{"compound": "monoclinic Au3CuPd2Sn6", "space_group": "C2/m", "method": "PET-OMat-S (machine-learned potential)", "lowest optical phonon frequency at Γ (imaginary shown as negative) [1/cm]": 30.33}
{"compound": "tetragonal Rh5Zn", "space_group": "P4/mmm", "method": "DFT-PBEsol", "lowest optical phonon frequency at Γ (imaginary shown as negative) [1/cm]": 91.11}
{"compound": "orthorhombic Hg4MgSTe4", "space_group": "Imm2", "method": "PET-OMat-S (machine-learned potential)", "lowest optical phonon frequency at Γ (imaginary shown as negative) [1/cm]": 16.27}
{"compound": "ZrCrB", "space_group": "P4/nmm", "method": "SevenNet-0 (machine-learned potential)", "lowest optical phonon frequency at Γ (imaginary shown as negative) [1/cm]": 130.9}
{"compound": "orthorhombic Hg2MgTe5Zn2", "space_group": "Imm2", "method": "SevenNet-0 (machine-learned potential)", "lowest optical phonon frequency at Γ (imaginary shown as negative) [1/cm]": 17.93}
{"compound": "tetragonal AlNi7", "space_group": "I4/mmm", "method": "DFT-PBEsol", "lowest optical phonon frequency at Γ (imaginary shown as negative) [1/cm]": 156.6}
{"compound": "LaAu4AgGa2", "space_group": "R-3m", "method": "DFT-PBEsol", "lowest optical phonon frequency at Γ (imaginary shown as negative) [1/cm]": 49.17}
{"compound": "tetragonal V8W", "space_group": "I4/mmm", "method": "DFT-PBEsol", "lowest optical phonon frequency at Γ (imaginary shown as negative) [1/cm]": 130.2}
{"compound": "monoclinic Au2Zn4Zr3", "space_group": "C2/m", "method": "DFT-PBEsol", "lowest optical phonon frequency at Γ (imaginary shown as negative) [1/cm]": 74.92}
{"compound": "rhombohedral AgAl4Cu2", "space_group": "R-3m", "method": "EAM (force field)", "lowest optical phonon frequency at Γ (imaginary shown as negative) [1/cm]": 51.58}
{"compound": "orthorhombic gallium niobate", "space_group": "Pnc2", "method": "DFT-PBEsol", "lowest optical phonon frequency at Γ (imaginary shown as negative) [1/cm]": 120.0}
{"compound": "trigonal Cu2Ga2MgSr", "space_group": "P-3m1", "method": "DFT-PBEsol", "lowest optical phonon frequency at Γ (imaginary shown as negative) [1/cm]": 89.14}
{"compound": "hexagonal Ca3GeIn3Pd2", "space_group": "P-62m", "method": "DFT-PBEsol", "lowest optical phonon frequency at Γ (imaginary shown as negative) [1/cm]": 74.11}
{"compound": "tetragonal Ag3Au4Pd", "space_group": "I4/mmm", "method": "PET-OMat-S (machine-learned potential)", "lowest optical phonon frequency at Γ (imaginary shown as negative) [1/cm]": 57.16}
{"compound": "Zn6Se5Te", "space_group": "P31m", "method": "DFT-PBEsol", "lowest optical phonon frequency at Γ (imaginary shown as negative) [1/cm]": 51.03}
{"compound": "tetragonal Cu2RhSc", "space_group": "I4/mmm", "method": "DFT-PBEsol", "lowest optical phonon frequency at Γ (imaginary shown as negative) [1/cm]": 151.3}